bare Ta(110) versus methylated amorphous SiO2 (a model of SiOCH), with 2.8 Si-CH3 and 1.4 OH per nm², initial uptake of bis(ethylcyclopentadienyl)ruthenium with no inhibitor, precursor at 10 Pa
functional: transition-state theory on r²SCAN+rVV10 (no better than guessing on published processes)
remark: this method missed its lab check on sticking probabilities; first steps on ideal surfaces, not a film's selectivity; one patch of a glass that a learned potential made; the slab may have a lower form; this approach missed its lab check on selectivity; uptake on SiOCH may be too high; uptake on Ta(110) may be too high
base-10 logarithm of the uptake rate on Ta(110) relative to SiOCH at 250 °C: 18.6
base-10 logarithm of the uptake rate on Ta(110) relative to SiOCH at 350 °C: 15.6